First-principles data

According to vdW-DF, intermetallic Ta2Nb5 (#139) has a formation energy of 0.00 eV per atom.
According to vdW-DF2, barium yttrium oxide (Ba2YO4) (#139) has a formation energy of -3.12 eV per atom.
According to optB88-vdW, intermetallic TiV2Mn3 (#123) (remark: doubtful: it includes the strain energy of another functional's geometry) has a formation energy of -0.26 eV per atom.
According to MACE-MPA-0 (machine-learned potential), intermetallic Ni2PtAl3 (#65) has a formation energy of -0.74 eV per atom.
According to hybrid DFT (HSE06), intermetallic ZrNiAl (#194) (remark: doubtful: it includes the strain energy of another functional's geometry) has a formation energy of -0.60 eV per atom.
At the PET-OMat-S (machine-learned potential) level, Be2ZnHgS4 (P-42m) shows a formation energy of -0.69 eV per atom.
At the OFR2 level, CuYIn (P63/mmc) shows a formation energy of -0.43 eV per atom.
According to DFT (r2SCAN), Zr2Ni2Sn (Cmmm) has a formation energy of -0.57 eV per atom.
According to vdW-DF-cx, iridium silver zinc silicide (IrAgZn4Si2) (#187) has a formation energy of -0.03 eV per atom.
At the MACE-MPA-0 (machine-learned potential) level, intermetallic CoRu3Ni4 (#123) shows a formation energy of 0.16 eV per atom.
At the rev-vdW-DF2 level, Na2Bi2O2SSe (#99) (remark: doubtful: it includes the strain energy of another functional's geometry) shows a formation energy of -1.05 eV per atom.
At the DFT (LDA) level, SnSi5C6 (#157) (remark: doubtful: it includes the strain energy of another functional's geometry) shows a formation energy of -0.03 eV per atom.
According to MACE-MPA-0 (machine-learned potential), intermetallic V6RuMo (#38) has a formation energy of -0.19 eV per atom.
At the DFT (PBEsol) level, Ba4As5P7 (P1) shows a formation energy of -0.65 eV per atom.
According to DFT (r2SCAN), ordered Sn0.5Ge0.25Si0.25 (#24) has a formation energy of 0.09 eV per atom.
At the DFT (r2SCAN) level, lead mercury sulfide (PbHgS2) (#156) shows a formation energy of -0.34 eV per atom.
According to DFT (PBEsol), sodium bismuth sulfide (NaBiS2) (#6) has a formation energy of -0.70 eV per atom.
At the mBEEF level, intermetallic NiCo2Pt (#123) shows a formation energy of -0.18 eV per atom.
At the DFT (PBEsol) level, bismuth tantalum sulfide (BiTaS4) (#88) shows a formation energy of -0.54 eV per atom.
According to revTPSS, tin copper germanide (SnCuGe) (#216) has a formation energy of 0.05 eV per atom.
At the DFT (PBEsol) level, intermetallic Ti6Mn4CoPd (#139) shows a formation energy of -0.40 eV per atom.
According to vdW-DF3-opt1, Cu2ZnZrSe4 (I-42m) (remark: doubtful: it includes the strain energy of another functional's geometry) has a formation energy of -0.59 eV per atom.
According to MS-B86bl, ZnGa2SSe3 (P1) has a formation energy of -0.61 eV per atom.
At the PET-OMat-S (machine-learned potential) level, silver zinc gallium selenide (AgZn2GaSe4) (#121) shows a formation energy of -0.57 eV per atom.
At the MACE-MPA-0 (machine-learned potential) level, LaInO3 (R-3c) shows a formation energy of -2.63 eV per atom.
According to DFT (LDA), intermetallic OsPd5 (#65) (remark: doubtful: it includes the strain energy of another functional's geometry) has a formation energy of 0.16 eV per atom.
At the hybrid DFT (HSE06) level, tungsten tin oxide (WSnO4) (#65) shows a formation energy of -1.56 eV per atom. When WSnO4 (phase not stated) is measured, the formation enthalpy is -1163 kJ/mol (298 K).
According to DFT (PBEsol), TiSi4C5 (I-4m2) has a formation energy of -0.17 eV per atom.
At the DFT (r2SCAN) level, intermetallic MgY2Al7 (#115) shows a formation energy of -0.27 eV per atom.
At the DFT (r2SCAN) level, Al5N2Sb3 (Imm2) shows a formation energy of -0.39 eV per atom.
At the DFT (PBEsol) level, intermetallic ZnTiGa2 (#123) shows a formation energy of -0.43 eV per atom.
According to RPA@r2SCAN, ZrSe (Cmcm) (remark: doubtful: it includes the strain energy of another functional's geometry) has a formation energy of -1.47 eV per atom.